- Be8MgC3N2(105) surface (I-4m2, no. 119): r2SCAN (remark: may be polar) specific surface energy 1.48 J/m²
- Fe6Mn2Zr(211) surface (I4_1/amd, no. 141): r2SCAN specific surface energy 2.10 J/m²
- Os3U2Si(10-12) surface (P6_3/mmc, no. 194): r2SCAN specific surface energy 2.07 J/m²
- VMnC (P21212), (101) surface: r2SCAN specific surface energy 2.44 J/m²